Computed values

[r2SCAN+rVV10] layered hexagonal (held flat) BeO with Mg on 8.33% of the cation sites, stress-free, one quasi-random Be44Mg4O48 cell: average Bader charge of Be = 1.76 e, average Bader charge of Mg = 1.74 e, average Bader charge of O = -1.76 e
[r2SCAN+rVV10] Hf0.5Zr0.5O2 (polar orthorhombic Pca2₁) doped with Be on 3.12% of the cation sublattice and charge-balanced by vacancies on 1.56% of O sites, lattice-matched to the polar phase's (111) plane under +2% biaxial strain, own minimum-energy orientation, cation disorder from a single Zr16Hf15BeO63 SQS: average Bader charge of Be = 1.75 e, average Bader charge of Hf = 2.73 e, average Bader charge of Zr = 2.69 e, average Bader charge of O = -1.36 e